{"formula": "α-cristobalite SiO2(101) surface with 4.9 single silanol groups per nm²", "case": "C atom (in a molecule with no bond to the surface; bonded to O and 2 C; one of 2 alike) of intact adsorbed 2,2,6,6-tetramethyl-3,5-heptanedione (enol), coverage 0.61 × 10¹⁴ cm⁻²", "xc": "PBEsol ΔSCF on r²SCAN+rVV10 geometries", "remark": "not checked against measurements", "core-level C 1s binding-energy shift (relative to C bonded to O and 2 C in gaseous Hthd, 1.32, 1.37 and 1.51 Å from its heavy neighbours) [eV]": 0.45}
{"formula": "bare (100)-oriented silicon surface with asymmetric dimers in a primitive (2×2) pattern", "case": "C atom (in C3H8N; bonded to 2 H, N and C) of the adsorbed product of the step Hf(NEtMe)4 → Hf(NEtMe)3* + NEtMe*, coverage 0.85 × 10¹⁴ cm⁻²", "xc": "HSE06 ΔSCF on r²SCAN+rVV10 geometries", "remark": "not checked against measurements; the product may have lower forms", "XPS chemical shift of C 1s vs. C bonded to 2 H, N and C in Hf(NEtMe)4(g) [eV]": -0.46}